Simulation summary

According to PW91, a sheet of SnS2 (+1.5% biaxial strain in its plane) has an IP of 6.9 eV.
At the DFT-PBEsol level, a sheet of TeMoO6 (remark: doubtful) shows an IP of 7.9 eV.
At the DFT-PBEsol level, a free-standing 2D crystal of CrSiTe₃ (chromium silicon telluride) shows an IP of 4.9 eV.
At the DFT-PBE level, a free-standing 2D crystal of GaS (gallium(II) sulfide) shows an IP of 6.0 eV.
At the rVV10 level, a free-standing 2D crystal of GeSb₂Se₂Te₂ (in-plane uniaxial ε = -2%, ⊥ shortest lattice translation) (remark: doubtful) shows an IP of 4.5 eV.
According to r2SCAN+SOC, a free-standing 2D crystal of WMoS₄ has an IP of 5.9 eV.
At the DFT-PBE level, a free-standing 2D crystal of GeBi₂STe₃ (in-plane uniaxial ε = +3%, ⊥ shortest lattice translation) (remark: doubtful: the k-points may have missed a band edge, or a crossing of bands) shows an IP of 5.3 eV.
At the HSE06@PBE level, a free-standing 2D crystal of HfSSe (under an in-plane biaxial strain of +0.8%) shows an IP of 6.3 eV.
At the PBEsol+D3 level, a sheet of GaSe (+2.25% biaxial strain in its plane) shows an IP of 5.8 eV.
At the DFT-PBE level, a free-standing 2D crystal of BiSbSe₃ (under an in-plane biaxial strain of +2%) shows an IP of 5.8 eV.
According to DFT-r2SCAN, a free-standing 2D crystal of HfSeTe has an IP of 5.0 eV.
At the DFT-PBEsol level, a free-standing 2D crystal of SnPtS₃Se (uniaxial strain of +6% parallel to the shortest primitive vector, no Poisson relaxation) (remark: doubtful) shows an IP of 6.2 eV.
According to HSE06@PBE, a free-standing 2D crystal of Zn₂PBr (-1.5% uniaxial strain along the shortest lattice vector) (remark: doubtful) has an IP of 4.7 eV.
According to DFT-HSE06, a free-standing 2D crystal of WMoTe₄ has an IP of 5.1 eV.
At the DFT-HSE06 level, a free-standing 2D crystal of HfSnSeS₃ (in-plane uniaxial ε = +1.6%, ⊥ shortest lattice translation) shows an IP of 7.0 eV.
According to DFT-PBE, a free-standing 2D crystal of Bi₂Ga₄Se₆Te₃ (at the lattice parameters of Bi₂Sb₄Se₆Te₃) has an IP of 5.6 eV.
According to DFT (LDA), a free-standing 2D crystal of SnSSe (remark: doubtful) has an IP of 6.1 eV.
According to DFT-HSE06, a free-standing 2D crystal of Al₄Te₂SeS (remark: doubtful: differences from other cells or methods may come from unequal k-meshes, smearings or other settings) has an IP of 6.1 eV.
According to HSE06@PBE, a free-standing 2D crystal of WMo₃O₁₂ (remark: doubtful) has an IP of 9.7 eV.
At the DFT-PBE level, a sheet of SnSe2 (+2.4% biaxial strain in its plane) shows an IP of 6.2 eV.
At the DFT-HSE06 level, a free-standing 2D crystal of W₂S₃Se (remark: doubtful) shows an IP of 6.1 eV.
According to DFT (LDA), a sheet of Bi2Se2Te (-1% biaxial strain in its plane) has an IP of 6.0 eV.
According to SCAN, a sheet of GeS2 has an IP of 5.9 eV.
At the DFT-PBE level, a sheet of BiSbS3 shows an IP of 5.8 eV.